Computed values

Crystal, Case, Functional, Remark, Result
Al solute at the (10-13)[1-210] symmetrical tilt grain boundary in hcp Ru, "lowest-energy site, one solute atom per 0.67 nm²", r2SCAN, -, shortest Al-Ru distance from the solute 2.51 angstrom; Bader charge of the aluminum solute 1.99 e; atomic volume of the Al solute (Voronoi) 14.2 Å³
Al at the Mo(110)/Ru(0001) coincidence interface, "most stable solute site, one solute atom every 1.05 nm², 15:16 match of surface cells, rotated 24.7°, Ru strained 3% and 0.9% in-plane", r2SCAN, "an idealized interface, with no sites tried inside the Ru", shortest Al-Ru distance from the solute 2.52 angstrom; shortest Al-Mo distance from the solute 2.70 angstrom; Bader charge of the aluminum solute 1.33 e; atomic volume of the Al solute (Voronoi) 15.7 Å³